[SevenNet-l3i5 (machine-learned potential)] YTiPt in P-62m: heat of formation = -0.86 eV per atom
[N12] NaAl2TaO6 in R-3: heat of formation = -2.66 eV per atom
[HSE06] Ba₂Y₂TeSe₃H₂ in #69: heat of formation = -1.68 eV per atom
[PET-OMat-S (machine-learned potential)] Mg₃Rh₂Zn₄ in #12: heat of formation = -0.34 eV per atom
[HSE06] Cd₂HgZn₂S₅ in #8: heat of formation = -0.74 eV per atom
[WC] HfZr₇N₈ in #187 (remark: doubtful: it includes the strain energy of another functional's geometry): heat of formation = -1.89 eV per atom
[HSE06] NaGeF2Br in P21/m: heat of formation = -1.95 eV per atom
[PBEsol] AgCu7 in P4/mmm: heat of formation = 0.05 eV per atom
[r2SCAN+D3(BJ)-ATM] Zr9Mo4O3 in P63/mmc: heat of formation = -1.19 eV per atom
[PBEsol] Ta4Mo5 in I4/mmm: heat of formation = -0.12 eV per atom
[optPBE-vdW] MgZr₃ in #166 (remark: doubtful: it includes the strain energy of another functional's geometry): heat of formation = 0.05 eV per atom
[PET-OMat-S (machine-learned potential)] FeCo₃B₄ in #8: heat of formation = -0.36 eV per atom
[r2SCAN] OsAl₂B₂ in #127: heat of formation = -0.27 eV per atom
[HSE06] SrCaHgP₂ in #36: heat of formation = -0.96 eV per atom
[r2SCAN] Ta4AlSi in I422: heat of formation = -0.42 eV per atom
[r2SCAN+SOC] TaNbWRu in #216 (remark: doubtful: it includes the strain energy of another functional's geometry): heat of formation = -0.25 eV per atom
[PBEsol+D3] MgZn₃Se₂TeS in #8: heat of formation = -0.67 eV per atom
[SevenNet-0 (machine-learned potential)] Y3Sc2AlN6 in Cm: heat of formation = -1.62 eV per atom
[PBEsol+D3(BJ)] InGa2AlP4 in P3m1 (remark: doubtful: it includes the strain energy of another functional's geometry): heat of formation = -0.31 eV per atom
[RPA@r2SCAN] TaWNb₂Si₄P₄ in #107: heat of formation = -0.55 eV per atom
[r2SCAN] Mg₂La₃Cd in #38: heat of formation = -0.13 eV per atom
[PBEsol] LaCuO3 in Ama2: heat of formation = -2.08 eV per atom
[HSE06] Cu₂ZnTiS₄ in #31: heat of formation = -0.88 eV per atom
[PBEsol] Ti₆TeSe in #200: heat of formation = -0.43 eV per atom